- bare W(110), reaction PC4H11O3* → PC4H10O2* + HO* at a full inhibitor layer of butylphosphonic acid (bound by BuPO3H2 → PC4H10O3* + ½ H2; 5.4 per nm²), 1.48 nm² cell: rev-vdW-DF2//r2SCAN+rVV10 (remark: r2SCAN+rVV10 missed its lab check on layers' densities and losses; an unconfirmed saddle; other bonds change too) largest barrier from a minimum on the path itself 0.65 eV
- wurtzite GaN [P63mc], complex of Ga-site Mg and Ga-site B, charge -1, C1 symmetry, local vibrational mode: the 2nd highest of 8: PBEsol at r2SCAN's lattice (remark: may lie within the host's longitudinal optical band) harmonic wavenumber 743 cm-1
- reaction Ti(CH3CH(CH3)O)4(NH2)* → Ti(CH3CH(CH3)O)4* + NH2* on N/Ti-terminated TiN(100): optB88-vdW//rev-vdW-DF2 (remark: the same calculation in rev-vdW-DF2 missed its lab check) activation barrier from the adsorbed reactant 1.01 eV
- gas-phase reaction between RuO4 and Si2H6 yielding the addition product RuO2(SiH3O)2: ωB97X-D3(BJ) Hirshfeld charge on the Ru in the product 0.93 e, Hirshfeld charge on the less positive Si at the reaction site in the product 0.36 e, Hirshfeld charge on the more positive Si at the reaction site in the product 0.39 e
- (21-31) twin in hcp Ru: DFT-r2SCAN (remark: not checked against measurements) work of separation 5.08 J/m²
- anatase TiO2 with 1 V for Ti and 1 N for O in 8 formula units, lowest arrangement found, stress-free, space group Cm, the ideal anatase cell's axes a ≤ b, single domain at 0 K and fixed strain: DFT-PBEsol (remark: the same calculation in r2SCAN+rVV10 missed its lab check) lowest principal static permittivity 29.0, middle principal static permittivity 56.5, highest principal static permittivity 62.4
- wurtzite AlN with Zn on 25% of the cation sites and Hf on 25% of the cation sites, stress-free, one quasi-random Al24Zn12Hf12N48 cell, uniform polarization reversal through the layered hexagonal structure: HSE06 on r2SCAN+rVV10 geometries (remark: not checked against measurements) switching barrier 113.5 meV per formula unit
- elementary step MoF5* + * → MoF4* + F* on Mo(321): rev-vdW-DF2 (remark: it probably has a faster way to split) Mo-F distance in the transition state (breaking bond) 2.24 Å, magnitude of the transition state's imaginary frequency (rigid slab) 39 cm-1, net Bader charge on the adsorbate in the transition state -1.77 e, zero-point correction to the forward barrier -0.02 eV
- gas-phase reaction SiCl(CH3)3 + cyclo[OSiH2OSiH2OSiH2] → Si(CH3)3(OSiH2OSiH2OSiH2Cl), second reactant: a molecular model of a siloxane ring of three Si; surface modeled: silica: r2SCAN-D4//ωB97X-D3(BJ) (remark: not checked against measurements) reaction enthalpy at 298 K -22.6 kJ/mol
- a-InGaZnO4 cooled at a rate of 270 × 10¹² K/s, O atom (bonded to 2 In and 1 Zn; 3.25 Å from the defect) at interstitial H (charge +1; as a hydroxyl; nearest metals Ga at 2.5 Å, In at 2.7 Å, Zn at 3.0 Å, In at 3.2 Å and Ga at 3.6 Å): DFT-r2SCAN (remark: not checked against measurements; a learned potential made the glass; without the cell's charged background, about 0.2 eV higher per unit of positive charge; with the core hole its sign may differ) initial-state O 1s binding-energy shift (relative to its element's mean in the defect-free film) -0.02 eV, initial-state O 1s binding-energy shift (relative to the same atom without the defect) 0.18 eV
- the gas-phase protolysis Al(CH3CH(CH3)O)(CH3)2 + HI → Al(CH3)2I + CH3CH(CH3)OH: ωB97M-V//ωB97X-D3(BJ) reaction enthalpy at 298 K -12.3 kJ/mol, Gibbs energy of reaction at 100 °C and 1 bar -20.0 kJ/mol, Gibbs energy of reaction at 200 °C and 1 bar -22.8 kJ/mol, Gibbs energy of reaction at 300 °C and 1 bar -25.5 kJ/mol, Gibbs energy of reaction at 400 °C and 1 bar -28.3 kJ/mol
- amorphous SiO2 surface bearing 4.1 OH groups per nm², reaction Mo(CO)6 → Mo(CO)5* + CO at a full inhibitor layer of butanoic acid (bound by nPrCOOH + OH* → C4H7O2* + H2O; 3.4 per nm²), 1.45 nm² surface unit cell, gas-phase pressure of 10 Pa: transition-state theory on r2SCAN+rVV10 (remark: not checked against measurements; one patch of a glass that a learned potential made; the slab has a lower form; with estimated vibrations) log10 of the net rate per site in s⁻¹, ignoring competing reactions (150 °C) -12.6, log10 of the net rate per site in s⁻¹, ignoring competing reactions (250 °C) -10.2, log10 of the net rate per site in s⁻¹, ignoring competing reactions (350 °C) -8.6